First-principles data

According to MACE-MPA-0 (machine-learned potential), Cl on the As site (ClAs) in B3 aluminium arsenide (1 out of 27) has a substitution energy of 0.20 eV.

According to r²SCAN, a neutral vacant Li site (VLi) in layered LiMoO₂ (No. 166) (28-atom supercell) has a mean outward shift of the defect site's first shell of neighbours of 0.098 Å and a largest shift of a host atom of 0.285 Å.

At the MACE-MPA-0+D3(BJ) (machine-learned potential) level, neutral Al on the As site (AlAs) (next to 4 Al) in GaAl₅P₄As₂ (No. 156) (36-atom simulation cell, with respect to the elemental phases) shows a formation energy of 2.88 eV.

According to GGA-PBEsol, I on the Te site (ITe) in Sc₂TeSe (No. 160) (with 7.69% iodine) has a density of states within about 0.4 eV of the Fermi level of 0.486 states/eV per atom.

At the r²SCAN level, Pb substituting for Mo (next to 2 V and 6 W) in VW5Mo6 (Immm) (1 in 12) shows a substitution energy of 3.06 eV.

At the r2SCAN+rVV10 level, the (11-20) surface plane of RaCd₂As₂ (No. 164) (9.1 Å thick) shows an ionization potential of 3.89 eV.

According to r²SCAN, the (11-20) surface plane of NiAgBi₂ (No. 164) (12.9 Å thick) has a work function of 4.38 eV.

At the HISS level, CuZnGaSe3 (Cm) shows a computed band gap of 1.62 eV.

According to PET-OMat-S+D3(BJ) (machine-learned potential), TiSn₄S₉Se (No. 8) (remark: without LO-TO splitting) has a highest zone-center phonon frequency of 342 cm⁻¹.

At the PBEsol+DMFT level, Tl₂MnCl₆ (No. 225) shows a largest lasting moment of a d shell in the paramagnet of 3.156 μB and a largest instantaneous moment of a d shell of 3.370 μB.

According to HSE, Tl substituting for Ga in BaCaZn2Ga2 (P-3m1) (1 in 8) has a substitution energy of 0.19 eV.

At the r2SCAN+rVV10 level, the (11-20) surface plane of SrAuP (No. 187) (10.6 Å thick) shows a density of states within about 0.2 eV of the Fermi level of 0.087 states/eV per atom.

At the GGA-PBEsol level, a neutral vacant Nb site (VNb) in Ba₃YNb₂O₉ (No. 164) (30-atom simulation cell, with respect to the elemental phases) shows a formation energy of 12.39 eV.

According to GGA-PBEsol, a (11-20)-oriented slab of ScPdSi (≈11-Å-thick layer with the outermost Pd substituted by Ag, indices in the ordered crystal's lattice basis) has a work function of 4.39 eV.

According to HSE, SnPtS3Te (P3m1) (remark: doubtful) has a density of states within about 0.4 eV of the Fermi level of 0.176 states/eV per atom.

At the GGA-PBEsol level, a sheet of Ga6Te4SeS (remark: doubtful) shows an electron affinity of 3.73 eV.

According to PBEsol+DMFT, Mg₂Sc₂MnS₆ (No. 12) has a computed band gap of 1.55 eV.

According to MACE-MPA-0 (machine-learned potential), Se on the S site (SeS) (site 1 of 2) in Sc₆Ge₂PS₃ (No. 2) (1 out of 9) has a substitution energy of 0.43 eV.

At the r2SCAN-L level, In₄GaAs₃Sb₂ (No. 160) shows a computed band gap of 0.00 eV.

At the r²SCAN level, the (11-20) surface plane of AuSb (No. 166) (8.2 Å thick) shows a mean distance to the nearest neighbour of 2.661 Å, a distance between the film's outermost nuclei of 6.559 Å and a shortest distance between two atoms of 2.654 Å.

According to optPBE-vdW, Cs₃KNiO₄ (No. 8) (remark: doubtful: it includes the strain energy of another functional's geometry) has a formation energy of -1.25 eV per atom.

According to optB88-vdW, P on the As site (PAs) (next to 4 Ga) in In₂Ga₂BAs₅ (No. 119) (1 out of 25) (remark: doubtful: it includes the strain energy of another functional's geometry) has a substitution energy of -0.10 eV.

At the rVV10 level, a neutral vacant S site (VS) (site 3 of 5) in Ti₂Mo₂S₅Te₃ (No. 156) (36-atom simulation cell, with respect to the elemental phases) shows a formation energy of 1.24 eV.

According to SevenNet-0 (machine-learned potential), Li substituting for Ni in L12 MnNi3 (Pm-3m) (1 in 24) has a substitution energy of 0.31 eV.

At the HSE level, a (001)-oriented slab of digallium tetrabromide (slab thickness of about 10 Å) shows an ionization potential of 7.27 eV.

At the GGA-PBEsol level, CuAgIn₄Sb₂Se₄ (No. 21) shows a formation energy of -0.24 eV per atom.

At the GGA-PBEsol level, Sc on the vanadium site (Sc_V) (12-fold site) in V₃B₂ (No. 127) (1 out of 18) shows a density of states within about 0.4 eV of the Fermi level of 0.472 states/eV per atom.

According to LDA, Zn substituting for Pd in NpPd3 (Pm-3m) (1 in 24) has a density of states within about 0.4 eV of the Fermi level of 2.057 states/eV per atom, a net spin moment of the cell of 0.000 μB and a largest spin moment on one atom of 3.250 μB.

According to GGA-PBEsol, Cu₄ZnHgGe₂Se₆Te₂ (No. 38) has an energy of mixing from Cu2HgGeSe3Te and Cu2ZnGeSe3Te in the Amm2 structure of 10.20 meV/atom.

At the r²SCAN level, the (110) surface of MgScAu2 (Fm-3m) (14.0 Å film) shows a mean distance to the nearest neighbour of 2.829 Å, a distance between the film's outermost nuclei of 11.77 Å and a shortest distance between two atoms of 2.786 Å.

At the optB88-vdW level, a neutral vacant Au site (VAu) in Ca₂PdAu (No. 123) (32-atom simulation cell, with respect to the elemental phases) (remark: doubtful: it includes the strain energy of another functional's geometry) shows a formation energy of 1.57 eV.

According to optB88-vdW, RbNaMg2P2 (P4mm) has a bulk modulus of 28 GPa.